{"compound": "Pca2_1 HfO2 (110) slab in vacuum (8 cation layers)", "system": "polar direction c, surface excess of 1 O per 36 Å² on each side, as peroxo species", "method": "one-shot HSE06 on r2SCAN+rVV10 orbitals and geometries", "remark": "this method missed its lab check; the k-mesh can miss a band edge", "E_vac − E_VBM(bulk) on the side with the higher vacuum level [eV]": 9.31, "ionization energy from the bulk VBM at the surface with the lower vacuum level [eV]": 7.48}
{"compound": "gaseous TaCl5(AsH3)", "system": "name: (arsine)pentachlorotantalum", "method": "binary-encounter-Bethe (BEB) theory on Hartree-Fock orbitals with an ωB97M-V threshold", "remark": "not checked against measurements; Hartree-Fock's electronic state may differ from DFT's", "100 eV total electron ionisation (EI) cross-section [Å²]": 22.3, "200 eV total electron ionisation (EI) cross-section [Å²]": 17.3, "500 eV total electron ionisation (EI) cross-section [Å²]": 9.92, "1000 eV total electron ionisation (EI) cross-section [Å²]": 5.95}
{"compound": "single O2 molecule in an interstitial position in amorphous 5:1 In-Zn oxide", "system": "at a site beside a void where it rests at charge 0 as a triplet O2 molecule, with O bonded to In at 2.37 Å, In at 2.44 Å, and O bonded to no metal", "method": "hybrid DFT (HSE06)", "remark": "a learned potential made the glass; not checked against measurements, and a related check on crystals missed; one site in one model; includes a lasting rearrangement of the glass", "effective correlation energy U [eV]": 0.63}
{"compound": "a-InGaZnO4 (low density, 5.24 g/cc)", "system": "O atom (bonded to 3 In; 1.59 Å from the defect) at interstitial H (charge -1; as a hydroxyl; nearest metals Ga at 2.5 Å, In at 2.6 Å, In at 2.8 Å, In at 2.8 Å and In at 3.1 Å)", "method": "HSE06 on r2SCAN geometries", "remark": "such values missed their lab check; a learned potential made the glass; metals trap two of the electrons, and in HSE06 such forms are almost never as stable as charge +1", "nuclear quadrupole coupling constant C_Q of ¹⁷O [MHz]": 1.99}
{"compound": "cobalt disilicide", "space_group": "Fm-3m, No. 225", "system": "Si randomly substituted for Co, concentration 9% on the cobalt sublattice, 2.9 per 100 sites overall", "method": "DFT (PBEsol)", "Fermi-level DOS per atom [states/(eV atom)]": 0.27}
{"compound": "interstitial N at the (101)[010] symmetric tilt grain boundary in θ-CuAl2", "system": "4.34 solute atoms per nm²", "method": "PBEsol + Landauer transport", "remark": "the same calculation in r2SCAN missed its lab check on pure metals' clean boundaries; a lower structure of the clean boundary exists; may not be converged", "solute-induced increase in specific grain boundary resistance [fΩ m²]": 0.221, "AR [fΩ m²]": 0.859, "1 − T̄ (T̄ = mean electron transmission probability) [%]": 46.5, "conductance per area from the Landauer formula [×10¹⁵ S/m²]": 0.5412}
{"compound": "beta-Si3N4", "space_group": "P63/m", "system": "C on Si's site next to interstitial H, charge -3, atom: C with 1 H at 1.07 Å, 2 N at 1.51 to 1.53 Å and 1 Si at 2.00 Å, part of the defect", "method": "DFT (r2SCAN)", "QTAIM atomic charge of C in the ground state [e]": -0.04}
{"compound": "SiF2Br + Br⁻ channel of DEA to gaseous SiF2Br2", "method": "CCSD(T)//ωB97X-D3(BJ)", "remark": "not checked against measurements", "0 K thermochemical threshold energy [eV]": 0.83}
{"compound": "the reaction CH3CH2OH* → CH3CHOH* + H* on Ir(111) precovered with 11.6 F per nm²", "system": "1.03 nm² cell", "method": "harmonic transition-state theory on optB88-vdW//rev-vdW-DF2", "remark": "the same calculation in rev-vdW-DF2 missed its lab check on clean surfaces' barriers", "lg(k_fwd/s⁻¹) at 200 °C": 5.4, "lg(k_fwd/s⁻¹) at 300 °C": 6.8, "lg(k_fwd/s⁻¹) at 400 °C": 7.7, "log10 of the reverse reaction rate per site in s⁻¹ at unit coverages and 300 °C": 6.4}
{"compound": "gaseous TeCl3⁺", "system": "cation of: tellurium trichloride", "method": "ωB97M-V//ωB97X-D3(BJ)", "spin multiplicity of the ground state": 1}
{"compound": "Cu2O(100) with 5.6 bridging OH/nm² (model of native copper oxide)", "system": "reaction [C4H9S]* + Ru(tmm)(CO)3 → [C4H9S]Ru(tmm)(CO)2* + CO (Ru(tmm)(CO)3 = tricarbonyl(trimethylenemethane)ruthenium) at a full inhibitor layer of butanethiol (bound by BuSH + OH* → C4H9S* + H2O; 5.6 per nm²), less one molecule per cell,, supercell area 1.43 nm², p_gas = 10 Pa", "method": "transition-state theory on optB88-vdW//r2SCAN+rVV10", "remark": "not checked against measurements; from a constrained structure, not a true saddle; with estimated vibrations", "base-10 logarithm of the unimolecular rate constant from the adsorbed state in s⁻¹ at 250 °C": -30.0}
{"compound": "Y-Zn-Ga compound YZnGa", "space_group": "P63/mmc, No. 194", "system": "cell and coordinates from the r²SCAN meta-GGA", "method": "HSE06 + Boltzmann transport with a constant mean free path", "remark": "not checked against measurements", "orbital MR (B ⊥ I, Bλ = 100 T nm, three-axis average) [%]": 1.8, "orbital MR (B ⊥ I, Bλ = 1000 T nm, three-axis average) [%]": 52, "orbital Δρ/ρ (B ∥ I, three-axis average, Bℓ = 100 T nm) [%]": 0.56, "orbital Δρ/ρ (B ∥ I, three-axis average, Bℓ = 1000 T nm) [%]": 10}